DFT results

the aqueous cleavage of the Ge-Ge bond of Ge(GeH3)(OH)2-GeH3 (a cluster model of germanium) by water, no further explicit waters, etchant at 1 mol/L, direct path with no adduct
functional: ωB97M-V/SMD//B3LYP-D4
remark: this method missed its lab check; the change with temperature is unreliable; ωB97M-V's barriers for Ge and SiGe are far above those from measured etch rates
overall free-energy barrier ΔG‡ (80 °C, largest climb from the reactants or any earlier minimum): 168.2 kJ mol⁻¹
log₁₀(k_TST/s⁻¹) per bond (pure H₂O, 80 °C): -12.0
overall free-energy barrier ΔG‡ (160 °C, largest climb from the reactants or any earlier minimum): 175.4 kJ mol⁻¹
log₁₀(k_TST/s⁻¹) per bond (pure H₂O, 160 °C): -8.2

the reaction 3 Pt(s) + AlH3(N(CH3)3)(g) → Pt3Al(s) + 1/2 N2(g) + 3 CH4(g)
functional: rev-vdW-DF2
remark: this method missed its lab check, putting depositions too far uphill
electronic contribution to the reaction energy: -4.55 eV
thermodynamic driving force as ΔG of reaction at 200 °C, each gas at 1 bar: -6.16 eV
thermodynamic driving force as ΔG of reaction at 300 °C, each gas at 1 bar: -6.50 eV
thermodynamic driving force as ΔG of reaction at 400 °C, each gas at 1 bar: -6.83 eV

O-covered Ir(100) at a coverage of 20.4 O atoms/nm², starting from the clean surface, lateral cell area of 1.18 nm²
functional: r²SCAN+rVV10
remark: a rebuilt layer, which a real surface needn't reach; from a provisional projection; r2SCAN+rVV10's magnetism here may be an artefact; this coverage is unstable against its neighbours, or a lower structure was missed
pre-modification mean ICOHP of intact back bonds to Ir for lifted surface Ir coordinated by 6 added O: -1.69 eV
average back-bond ICOHP after modification (intact bonds to Ir only, lifted surface Ir coordinated to 6 added O): -0.59 eV

vacancy-compensated Si-doped zinc-blende ZnO (Si on 4.17% and vacancies on 4.17% of cation sites), cell and ions relaxed to zero stress, single Zn44Si2O48 SQS cell
functional: r²SCAN+rVV10
effective CN of Si: 3.9
mean bond length at Si sites: 1.646 Å
effective CN of Zn: 3.9
mean bond length at Zn sites: 1.961 Å
effective CN of O: 3.6
mean bond length at O sites: 1.925 Å

amorphous multicomponent oxide with In, Ga and Zn cations in a mole ratio of 5:1:6, O atom (bonded to 2 In and 1 Zn; 3.20 Å from the defect) at interstitial H (charge -1; as a hydroxyl; nearest metals Zn at 2.4 Å, In at 2.4 Å, Zn at 2.4 Å, In at 2.5 Å and Zn at 2.9 Å)
functional: r²SCAN
remark: not checked against measurements; a learned potential made the glass; the structure isn't a minimum in HSE06; it may ionize in a larger cell; metals trap two of the electrons, and in HSE06 such forms are almost never as stable as charge +1; without the cell's charged background, about 0.2 eV higher per unit of positive charge; with the core hole its sign may differ
ΔEB(O 1s, initial state) with respect to the pristine-film O average: -0.28 eV
ΔEB(O 1s, initial state) with respect to the same site in the defect-free cell: 0.07 eV

aluminium nitride (AlN), pair made of an O atom occupying a N lattice site and a Ti atom occupying an Al lattice site (O_N–Ti_Al), charge +1, spin 1/2, about Cs symmetry, nucleus: N with 3 Al at 1.88 to 1.89 Å and 1 Ti at 2.07 Å, 2.07 Å from the atom with the most spin
functional: HSE06
¹⁴N principal hyperfine coupling constant (smallest in magnitude): -0.07 MHz
¹⁴N A-tensor eigenvalue of intermediate magnitude: -4.44 MHz
¹⁴N HFC tensor principal value of greatest magnitude: -4.74 MHz
core spin-polarisation contribution to the ¹⁴N Fermi contact term: -0.49 MHz

OH-terminated α-cristobalite SiO2(101), 4.9 single SiOH/nm², reaction O-GaCl2* + H → O-GaCl* + HCl (ligand's removal by a hydrogen atom; following O-H* + GaCl3 → O-GaCl2* + HCl; the grafted Ga is bonded to one O and one OH of the surface), 1.63 nm² slab cell
functional: RPBE//r²SCAN+rVV10
remark: not checked against measurements
E_ads of the unreacted molecule (negative = bound): 0.06 eV
ΔE_rxn from the separated reactants to the separated products: -0.48 eV
reaction energy ΔE, separated reactants → adsorbed products (before desorption): -0.52 eV
E_des (product): 0.04 eV

rutile tin(IV) oxide, Ni atom occupying a Sn lattice site (Ni_Sn), charge -1, spin 3/2, about D2h symmetry, nucleus: Ni with 6 O at 2.00 to 2.03 Å, part of the defect and with the most spin
functional: PBEsol on HSE06 geometries
remark: the ground state is unsure
Voronoi spin population of the atom: 1.907 electrons

SiCl2N(C(CH3)(NCH(CH3)2))(CH(CH3)2) adsorbed on Ni/Si-terminated NiSi(010) (axes b < a < c)
functional: r²SCAN+rVV10//rev-vdW-DF2
remark: the same calculation in rev-vdW-DF2 missed its lab check
ΔEf (references: CH4(g), NH3(g), SiH4(g), HCl(g), H2(g)): 2.86 eV

trimolybdenum silicide (Mo3Si) (Pm-3n, No. 223), Ar diffusing interstitially
functional: PBEsol on rescaled r²SCAN geometries
remark: not checked against measurements; the small cell strains the interstitial, raising its energy
3D migration energy barrier Em without zero-point correction: 0.42 eV
energy barrier to diffusion in 3D with zero-point vibrational energy from r2SCAN: 0.40 eV

RuCl4 adsorbed on Al/Ru-terminated RuAl(110)
functional: r²SCAN+rVV10//rev-vdW-DF2
remark: the same calculation in rev-vdW-DF2 missed its lab check on binding energies; may be bound too weakly, as this method favours another spin; the slab's lower magnetic state isn't used
harmonic-oscillator adsorption free energy at 10 Pa, 200 °C: -4.85 eV
harmonic-oscillator adsorption free energy at 10 Pa, 300 °C: -4.56 eV
harmonic-oscillator adsorption free energy at 10 Pa, 400 °C: -4.27 eV

ZrO2 (polar orthorhombic, No. 29) doped with La and V on 9.38% and 9.38% of the cation sites respectively, σ = 0, Zr26La3V3O64 SQS (one configuration), monodomain, direction 1 = longest axis, direction 3 = +P defined from the fluorite structure
functional: PBEsol
remark: not checked against measurements; the polar phase is strongly distorted
piezoelectric tensor component e33: -1.57 C m⁻²
piezoelectric tensor component e31: -3.53 C m⁻²
piezoelectric tensor component e32: -2.72 C m⁻²
piezoelectric tensor component e15: -0.41 C m⁻²
piezoelectric tensor component e24: 1.03 C m⁻²

polar orthorhombic ZrO2 (space group 29) with cation-site Mg at 6.25% and compensating O vacancies on 3.12% of the O sublattice, uniform cation-plane-crossing switching path through Pbcm (oxygen crosses), (111) film, ε_biax = 0%, one quasirandom Zr30Mg2O62 cell
functional: PBEsol
remark: not checked against measurements
polarization reversal barrier: 151.8 meV per formula unit
relative energy of the reversed state (initial state = 0, dopants not redistributed): 20.5 meV per formula unit
½ΔP on switching, c-axis component: 71.7 μC/cm2

hydroxylated α-Al2O3(0001) surface with 15.3 bridging OH groups per nm², W atom (in C10H24N3W; bonded to 3 N, and to 3 O of the surface) of the adsorbed product of the step O-H* + W(NtBu)2(NMe2)2 → O-W(NtBu)2(NMe2)* + HNMe2, surface coverage 0.73 nm⁻²
functional: r²SCAN on r²SCAN+rVV10 geometries
remark: the product may have lower forms
net Bader charge of the tungsten atom in the ground state: 2.60 e
Bader charge on W in the core-hole state, including the charge of the hole: 2.37 e
ΔN_Bader of the adsorbate (core-hole state minus ground state, overestimates charge transfer): 0.28

the reaction AlH(CH3)2* → Al(CH3)2* + H* on Al/Ni-terminated NiAl(110) precovered with 7.5 CH3 per nm², 0.94 nm² cell
functional: harmonic transition-state theory on optB88-vdW//rev-vdW-DF2
remark: the same calculation in rev-vdW-DF2 missed its lab check on clean surfaces' barriers; the layer has a lower arrangement that the search missed; counts from the reactant's rearranged layer; the top may be too high, as its layer is in a higher form than the reactant's
log10 of the reactive sticking probability at 300 °C, assuming no blocking by the layer: -0.7

monoclinic zirconium(IV) oxide, C atom occupying an O lattice site (C_O), O site with Zr coordination number 3 and average bond distance 2.09 Å, supercell moment 1 μB for charge +5, 0 μB for charge +4, metastable atomic arrangement for charge +4
functional: DD-r²SCAN
remark: it has rearranged away from the named sites; one charge is never the lowest (negative U)
configuration coordinate displacement ΔQ for the +5/+4 transition: 3.14 amu^½ Å
peak atomic displacement for the +5/+4 charge-state pair: 0.29 Å

a shorted capacitor of polar (Pca21) ZrO2 (001) between Mo(110) electrodes, 8 cation planes thick, bcc Mo strained to fit the film, abrupt single-domain model, polarization counted from cubic fluorite, with 1/2 O added and 1/2 H added for each outermost cation at its top interface, at the bottom electrode
functional: LDA on r²SCAN+rVV10 geometries
remark: the same calculation in r2SCAN+rVV10 missed its lab check; includes any change in the interface's bonding
change in the interfacial barrier EC − EF on ferroelectric switching (P away from minus toward the electrode): 0.03 eV

diamond cubic Si (Fd-3m), Au on Si's site next to Bi on Si's site, charge -1, spin 1/2, about C1 symmetry, nucleus: Si with 4 Si at 2.36 to 2.37 Å, 3.81 Å from the atom with the most spin, mean of 2 alike
functional: r²SCAN on HSE06 geometries
Voronoi spin population of the atom: 0.032 electrons

C (Fd-3m), W on C's site, charge -1, 1 unpaired electron
functional: PBEsol
remark: rough, as its electronic state depends on the k-points; rough, as its distortion may be an artifact of one k-point
nearest-neighbor W–C distance: 1.84 Å
distance between W and its 2nd closest neighboring C atom: 1.86 Å
d(W–C) for the 3rd–4th nearest C atoms: 1.88 Å

a Si vacancy with N in place of C beside it near the interface of nitrided SiO2 on the polar faces of 4H-SiC, 3.2 Å into the 4H-SiC from interface 1, the Si face, (0001), of 4H-SiC against nitrided SiO2
functional: HSE06
remark: one site in one model; this method missed its lab check
(-1/-2) charge transition level above the VBM of 4H-SiC: 2.10 eV
(-2/-3) charge transition level above the VBM of 4H-SiC: 2.75 eV

TS2 of aqueous HF2⁻/NH4⁺ etching of the Si-N bond in SiH(OH)2-NHSiH3, a silicon nitride cluster, 3 further explicit waters, etchant at 1 mol/L, its parts already together, associative path; at this point: H transfer
functional: ωB97M-V/SMD//B3LYP-D4
Wiberg bond index of the Si–N bond to the leaving group: 0.60
partial charge on the central Si from IAO population analysis: 1.62 e
leaving N atom charge (IAO): -1.08 e

TaN(001)/a-Al2O3/TaN(001) stack, O atom (bonded to 3 Al at 1.74 to 1.79 Å; 4.7 Å into the amorphous Al2O3 from the electrode's outer plane) in a stack
functional: PBEsol ΔSCF on r²SCAN geometries
remark: atoms' shifts narrowly missed their lab check; one small model of the interface; the stack has a lower, rebuilt form; the shift's zero is unsure by a few tenths of an eV
core-level shift (CLS) of O 1s from its mean binding energy in amorphous Al2O3 between 3 and 5.5 Å from the metal: 0.36 eV
initial-state contribution to the O 1s core-level shift relative to the mean line in the amorphous Al2O3 at 3 to 5.5 Å from the metal: 0.06 eV
core-hole screening contribution to the O 1s shift with respect to the average line in the amorphous Al2O3 between 3 and 5.5 Å from the metal: 0.30 eV

a-GaZnO (Ga:Zn = 1:2), O atom (neighbours Ga at 1.86 Å (which has 4 O), Ga at 1.89 Å (3 O), Zn at 1.91 Å (3 O); 2.85 Å from the defect) at an O vacancy with one H 3.8 Å away (charge -1; as H on metal; the missing O was bonded to 2 Ga and 1 Zn; the metals nearest to the vacant site are Zn at 1.7 Å, Ga at 1.8 Å, Zn at 2.1 Å, Zn at 2.4 Å and Zn at 2.8 Å)
functional: LAK on r²SCAN geometries
remark: such values missed their lab check; a learned potential made the glass; metals trap two of the electrons, and in HSE06 such forms are almost never as stable as charge +1
electric quadrupole coupling constant C_Q of the O-17 nucleus: 3.81 MHz
electric field gradient asymmetry parameter: 0.71

clean monoclinic HfO2(001) slab, Si atom (in H7NSi3; bonded to 3 H and N) of reacted trisilylamine (split into H8NSi3 (on Hf and O) and H (on Hf)), surface coverage 0.95 nm⁻²
functional: HSE06 ΔSCF on r²SCAN+rVV10 geometries
remark: its lab check passed, but had no case like this; the surface is metastable, as it has a lower form; other products may be lower
BE(Si 2p3/2) relative to E_vac of the surface prior to adsorption (single-line experimental calibration): 106.42 eV

Ge(110) covered by 1 ML H (one per top Ge atom), etch step (*Ge)(*GeH)2GeF + F(g) → (*GeH)2GeF2 + *Ge• (F• breaking the Ge-Ge back bond), lateral cell area of 1.36 nm²
functional: r²SCAN+rVV10
ZPE correction to the reaction energy (separated reactants → product): 0.05 eV

Al (Fm-3m), kink in the step along [011] on the (100) surface, unreconstructed, from the vicinal (29 -5 3) surface with kinks 11.4 Å apart and terraces 10.3 Å wide, for the Al atom with 11 neighbours within 3.41 Å
functional: PBEsol
z − z_bulk (z along the outward normal of the vicinal surface): 0.03 Å
mean bond strain with respect to the bulk crystal: 0.1 %

elemental cadmium (Cd) (P63/mmc, No. 194), (10-10) slab, Cd atom 0.40 Å beneath the top atom of a relaxed 1×1 slab, 15.4 Å thick, cleaved across a 1.71 Å interlayer gap
functional: r²SCAN
remark: may depend on the slab's thickness
z − z_bulk (z along the outward surface normal): 0.46 Å
in-plane shift Δr∥ from the bulk lattice site: 0.00 Å
Bader charge: 0.01 e
shortest Cd-Cd interatomic distance: 2.96 Å

a-GaZnO (Ga:Zn = 5:1), H atom (neighbours Ga at 1.62 Å (which has 4 O), Ga at 1.80 Å (3 O); nearest O at 2.52 and 2.63 Å) at an O vacancy holding one H (charge 0; as H on metal; the missing O was bonded to 3 Ga and 1 Zn; nearest metals Ga at 1.6 Å, Ga at 1.9 Å, Ga at 2.0 Å, Zn at 2.6 Å and Ga at 3.5 Å)
functional: r²SCAN
remark: not checked against measurements; a learned potential made the glass; this form is never the stable one in HSE06
one-third of the trace of the ¹H hyperfine tensor: 123 MHz
smallest-magnitude principal value of the ¹H hyperfine tensor: 115 MHz
middle eigenvalue of the ¹H hyperfine matrix (ordered by magnitude): 118 MHz
¹H HFCC (largest-magnitude principal component): 138 MHz

added chlorine atom in amorphous Mo2C, in one cell, at the highest saddle of the easiest endless path, with nearby atoms Mo 2.34, Mo 2.39, Mo 2.39, Mo 2.53, C 2.64, Mo 2.87 Å away
functional: r²SCAN
remark: a learned potential made the glass
Bader atomic charge q(Cl): -0.72 e
estimated chlorine partial volume v_Cl: 17.1 Å^3
Δr_max over all host atoms (found for Mo): 1.50 Å

polar orthorhombic Hf0.5Zr0.5O2 (space group 29) with cation-site Ba at 3.12% and compensating O vacancies on 1.56% of the O sublattice, (001) film with εxx = εyy = +1% in the film plane, one Zr16Hf15BaO63 SQS supercell, homogeneous reversal, former spacer layers carrying the polarization afterwards and former polar layers acting as spacers
functional: HSE06 on r²SCAN+rVV10 geometries
calculated E_gap (at the transition state): 5.17 eV

TaCl5 on Si-terminated TaSi2(10-12) with 6.5 preadsorbed CH3 per nm², simulation cell of 1.53 nm² in the surface plane
functional: r²SCAN+rVV10//rev-vdW-DF2
remark: a rough estimate, and no saddle; the path's top lies elsewhere
energy required to push the molecule through the adsorbed layer, relative to the gas: 0.28 eV

gallium mononitride (GaN), Ta interstitial (Ta_i), net magnetization 1 μB (q = +4), 0 μB (q = +3), metastable geometry for q = +4
functional: HSE06
remark: the same atoms are lower as another defect; an unsure charge correction; such values missed their lab check
emission bandwidth at 0 K for electron capture by a center of charge +4: 0.41 eV